Computed values

[r²SCAN+D3(BJ)] Au3Cu3As2 [Fmmm] (remark: doubtful): hole effective mass m_h* harmonically averaged over directions = 0.512 mₑ
[GGA-PBEsol] NaZn2GaO4 [I-42m]: hole effective mass m_h* harmonically averaged over directions = 0.671 mₑ, shear modulus (VRH average) = 34.65 GPa, polycrystalline Young's modulus (Hill) = 94.38 GPa, C11 = 165.6 GPa, C12 = 101.5 GPa, C13 = 106.4 GPa
[r²SCAN+D3(BJ)-ATM] SrGeN2O8 [C2/m] (remark: doubtful): hole effective mass m_h* harmonically averaged over directions = 1.634 mₑ
[mBEEF] ZnMgLi2Rb2Se4 [C222] (remark: doubtful): hole effective mass m_h* harmonically averaged over directions = 1.250 mₑ
[LDA] InCuMgS3 [Cm] (remark: doubtful): hole effective mass m_h* harmonically averaged over directions = 0.275 mₑ
[GGA-PBEsol] TlMgAsCl6 [P312]: hole effective mass m_h* harmonically averaged over directions = 1.512 mₑ, shear modulus (VRH average) = 8.06 GPa, polycrystalline Young's modulus (Hill) = 21.39 GPa, C11 = 40.62 GPa, C12 = 20.69 GPa
[r²SCAN] CaSiAs2 [I-42d]: hole effective mass m_h* harmonically averaged over directions = 0.320 mₑ
[LDA] Mg6GeO8 [Fm-3m]: hole effective mass m_h* harmonically averaged over directions = 1.123 mₑ
[r²SCAN+rVV10] GaAl2YN4 [Pmm2]: hole effective mass m_h* harmonically averaged over directions = 1.552 mₑ
[LDA] Ag2MgSiSe4 [I-4] (remark: doubtful): hole effective mass m_h* harmonically averaged over directions = 0.417 mₑ
[AM05] Sn5HfSe12 [C2]: hole effective mass m_h* harmonically averaged over directions = 1.473 mₑ
[GGA-PBEsol] BiCa2I [R-3m]: hole effective mass m_h* harmonically averaged over directions = 0.340 mₑ, shear modulus (VRH average) = 14.66 GPa, polycrystalline Young's modulus (Hill) = 37.05 GPa, C11 = 50.08 GPa, C12 = 17.95 GPa